Calculated properties

Crystal	Space group	System	Functional	Ionization potential [eV]
Ba2BiIrO6	P-1	(100) surface, ending in half a plane of Bi over O, from the bulk band edges	r2SCAN	3.00
Bi3InS6	Cmc21	(110) surface, ending in S over Bi, from the bulk band edges	HSE06	6.40
VRhAs	Pnma	(210) slab, outermost layer As, subsurface V, from the bulk band edges	r2SCAN	4.48
Ca$_2$Bi	I4/mmm	(101) slab, outermost layer half a plane of Ca, subsurface Ca and Bi, from the bulk band edges	r2SCAN+rVV10	2.75
Ba$_2$AlSbO$_6$	Fm-3m	(100) slab, outermost layer half a plane of Ba$_2$O$_2$, subsurface AlSbO$_4$, from the bulk band edges	r2SCAN	4.49
scheelite-type SrZnF$_4$	-	(101) slab, outermost layer SrF, subsurface F, from the bulk band edges	r2SCAN	7.12
KAgSe	P4/nmm	(001) surface, ending in K over Se, from the bulk band edges	HSE06	2.69
C40 CrSi2	P6222	(10-10) surface, ending in 2 Si over Si, from the bulk band edges	r2SCAN	4.55
scheelite-type barium tungsten oxide	I4$_1$/a	(110) slab, outermost layer O, subsurface O, from the bulk band edges	r2SCAN	7.52
barium nickel tantalate	P-3m1	(0001) slab, outermost layer half a plane of Ni, subsurface Ba, from the bulk band edges	r2SCAN+U	4.64
Ag$_2$In$_2$SeS$_3$	C2	(110) slab, outermost layer Se, subsurface In, from the bulk band edges	r2SCAN+rVV10	5.72
cesium enneachlorodithallate(III)	R-3c	(10-11) slab, outermost layer Cl (out of CsCl$_3$), subsurface CsCl$_2$ (out of CsCl$_3$) and Tl, from the bulk band edges	HSE06	8.21